SOI2 in P21/c, at 1 GPa
functional: rev-vdW-DF2
lattice parameter a: 9.022 Å
cell parameter along the b axis: 6.244 Å
c-axis length: 8.041 Å
density: 4.472 g cm⁻³
average nearest-neighbour interatomic distance: 2.035 Å
mean radius of the first coordination shell around the iodine site: 2.585 Å

FeAl5 in P-62m, no. 189, spins ferromagnetic
functional: DFT (r2SCAN)
calculated electronic band gap: 0.0 eV